DFT results

Q: What does HSE06 on r2SCAN geometries give for an In atom (bonded to 6 O; 2.70 Å from the defect) at interstitial H (charge -1; as a hydroxyl; nearest metals Zn at 2.5 Å, Zn at 2.5 Å, In at 2.7 Å, In at 2.9 Å and Zn at 3.0 Å) in a-In-Zn-O (cation ratio In:Zn = 1:2) (remark: such values missed their lab check, which had only other elements; a learned potential made the glass; it may ionize in a larger cell; metals trap two of the electrons, and in HSE06 such forms are almost never as stable as charge +1; includes a lasting rearrangement of the glass)?
A: The C_Q (e²qQ/h) of ¹¹⁵In is 300 MHz.

Task: estimate the r2SCAN ΔSCF on r2SCAN+rVV10 geometries result for an F atom (in a molecule with no bond to the surface; bonded to Cl) of intact adsorbed ClF3 on SiO$_{2}$(101) (α-cristobalite, OSiMe3: 2.4 nm⁻², OH: 2.4 nm⁻²) (at a coverage of 0.61/nm²) (remark: not checked against measurements; one of several forms of this termination; at best metastable, as a reacted form is lower).
Answer: initial-state part of the F 1s shift (relative to F bonded to Cl in gaseous ClF3, 1.61 Å from its heavy neighbour) -0.79 eV

Task: estimate the r²SCAN result for an O atom (bonded to 4 In; 2.84 Å from the defect) at interstitial H (charge -1; as a hydroxyl; nearest metals In at 2.6 Å, In at 2.6 Å, In at 2.8 Å, In at 2.9 Å and Zn at 2.9 Å) in a-InGaZnO (In:Ga:Zn = 10:1:1) (remark: not checked against measurements; a learned potential made the glass; metals trap two of the electrons, and in HSE06 such forms are almost never as stable as charge +1; includes a lasting rearrangement of the glass; without the cell's charged background, about 0.2 eV higher per unit of positive charge; with the core hole its sign may differ).
Answer: initial-state ΔBE(O 1s) vs. the O mean in the defect-free film -0.25 eV and initial-state O 1s core-level shift (CLS) from the same atom's binding energy in the pristine structure -0.48 eV

Task: estimate the RPBE//rev-vdW-DF2 result for the reaction CH2C(O)O* + O* → CHC(O)O* + OH* on Ir(100) (remark: not checked against measurements).
Answer: reaction energy with each species adsorbed separately -0.41 eV

Q: What does B3LYP-D4/C-PCM give for the third transition state for neutral hydrolysis of the Si-O bond of Si(OH)$_{2}$F-OSiH$_{3}$, a cluster model of SiO$_{2}$, in pure water (2 further explicit waters, in pure water, associative path; at this point: H transfer)?
A: The Si–O distance to the leaving group is 1.816 Å and the magnitude of the imaginary vibrational frequency is 422 cm-1.

Task: estimate the GGA-PBEsol result for a 3-atom Bi cluster on monolayer MoSe2 (unreacted with the surface) (remark: the same calculation in r2SCAN+rVV10 missed its lab check).
Answer: E(heaped or upright) − E(flat-lying) 1.26 eV

Q: What does r2SCAN+rVV10//rev-vdW-DF2 give for the reaction 2 Ni(PF3)4(g) + 4 SiHCl3(g) → Ni2Si(s) + 3 SiCl4(g) + 8 PF3(g) + 2 H2(g) (remark: this method missed its lab check, putting depositions too far uphill)?
A: The reaction energy (electronic) is 3.68 eV, the Δ$_{r}$G at 200 °C, p$_{i}$ = 1 bar for every gas is -1.75 eV, the Δ$_{r}$G at 300 °C, p$_{i}$ = 1 bar for every gas is -2.76 eV and the Δ$_{r}$G at 400 °C, p$_{i}$ = 1 bar for every gas is -3.74 eV.

Q: What does harmonic transition-state theory on rev-vdW-DF2 give for AlH* → Al* + H* on RuAl(110) (Al/Ru termination) (remark: this method missed its lab check on barriers)?
A: The log₁₀(k_−1/s⁻¹), reverse step, per site with θ = 1 for each reacting adsorbate, T = 300 °C is 11.3.

Task: estimate the B3LYP-D4/C-PCM result for the aqueous oxidation of the Ge-Ge bond of Ge(OH)3-GeH3 (a cluster model of germanium) by H2O2 with HF (3 further explicit waters, etchant at 1 mol/L, its parts already together, multistep oxidation) (remark: this method missed its lab check; B3LYP-D4 and ωB97M-V disagree, so the saddle may be misplaced; ωB97M-V's barriers for Ge and SiGe are far above those from measured etch rates).
Answer: Gibbs free energy increase at 25 °C between the two points that define the ωB97M-V barrier 88.7 kJ/mol

Task: estimate the ωB97X-D3(BJ) result for the transition state of the gas-phase ligand exchange Ir(EtCp)(CO)2 + Al(CH3)3 → Ir(CH3)(CO)2 + Al(EtCp)(CH3)2 (spin multiplicity 1, reaction step 1/2).
Answer: d(Al–C) for the bond formed by the reaction 2.47 Å and Al–C Mayer BO (bond made in the reaction) 0.28

Task: estimate the RPBE//rev-vdW-DF2 result for N$_{2}$H$_{4}$* on CH$_{2}$CHCHCH$_{2}$-precovered Ru(0001), 2.0 CH$_{2}$CHCHCH$_{2}$ nm⁻² (1.02 nm² of surface per periodic cell) (remark: the same calculation in rev-vdW-DF2 missed its lab check on clean surfaces).
Answer: adsorbate binding energy (negative = attractive) -0.19 eV and coverage-induced change in adsorption energy from the clean surface (positive if weaker) 0.60 eV

Q: What does PBEsol on HSE06 geometries give for a silicon–zirconium defect pair (Si$_\text{Al}$–Zr$_\text{Al}$) in wurtzite AlN (charge 0, spin 1, about C1 symmetry, nucleus: Al with 4 N at 1.84 to 1.90 Å, 3.22 Å from the atom with the most spin)?
A: The e²qQ/h of ²⁷Al is -2.77 MHz and the net unpaired spin inside the atomic Voronoi polyhedron is 0.018 electrons.